HSE06 hybrid DFT run on half-Heusler HfPtGe (F-43m), (110) surface, 10.8 Å film finished: calculated bandgap energy = 0.33 eV
DFT (PBE) run on W2Mo3 (C2/m, #12), (1 0 0) face, 19.2 Å thick (remark: doubtful: it includes the strain energy of another functional's geometry) finished: γ_surf = 3.15 J/m2
DFT (PBEsol) run on Sr (Im-3m), (110) surface, 6.6 Å film finished: γ_surf = 0.39 J/m2
PET-MAD-S 1.6 (machine-learned potential) run on SnSi7 (P-43m, #215), In dopant on a Si site (In_{Si}) (next to 4 Si), 1 out of 28 finished: energy of substitution = 0.58 eV
DFT (PBE) run on rutile HfO2, N dopant on an O site (N_{O}), 1 out of 16 finished: total magnetic moment per cell = 1 μB, maximum spin magnetic moment on a single atom = 0.498 μB
MACE-MPA-0+D3(BJ) (machine-learned potential) run on Hg2Al3InTe8 (C2, #5) finished: formation energy from the elements = -0.30 eV per atom
r2SCAN meta-GGA run on SrHBr (P4/nmm, #129), (1 0 0) face, 6.3 Å thick finished: VBM depth below vacuum = 5.50 eV
WC run on Zn3Tl3Al2GaO12 (Cm, #8) (remark: doubtful) finished: hole effective mass (harmonic mean over directions) = 2.305 m_0
DFT (PBEsol) run on GaAlNP (P3m1, #156), Ge dopant on a Ga site (Ge_{Ga}) (next to 4 N), 1 out of 8 finished: cell length a = 3.539 Å, lattice parameter c = 11.57 Å, average bond length at the dopant site (4 nearest neighbors) = 2.009 Å, change in average atomic volume = 1.024 %
revPBE+D3 run on SnSi3O8 (C2), neutral Si vacancy (site 2 of 2), 24-atom cell finished: total magnetic moment per cell = 4 μB, maximum spin magnetic moment on a single atom = 0.559 μB
r2SCAN meta-GGA run on BaSrHf2O6 (P4/mmm, #123) finished: cell length a = 4.134 Å, lattice parameter c = 8.268 Å, mass density = 7.965 g cm⁻³, nearest-neighbor distance averaged over all atoms = 2.229 Å, average nearest-neighbor distance around Sr (CN = 12) = 2.899 Å
DFT (PBEsol) run on L10 NiZn (P4/mmm, #123), (1 1 0) face, 9.6 Å thick finished: electron work function = 4.56 eV
AM05 run on ScInN2 (Pmm2, #25), neutral In on the Sc site (In_{Sc}) (site 3 of 3), vs. pure elements, 24 atoms/cell (remark: doubtful: it includes the strain energy of another functional's geometry) finished: formation enthalpy = 4.07 eV
PET-MAD-S 1.6 (machine-learned potential) run on YSc2N3 (I4/mmm, #139) finished: volume per atom = 12.5 Å³/atom
r2SCAN meta-GGA run on YZrCl2, neutral Y-on-Zr antisite in a sheet, 36-atom cell, from the pure elements (remark: doubtful: it includes the strain energy of another functional's geometry) finished: formation enthalpy = -0.50 eV
HSE06 hybrid DFT run on ZnInAlS4 (R3m) finished: calculated bandgap energy = 2.30 eV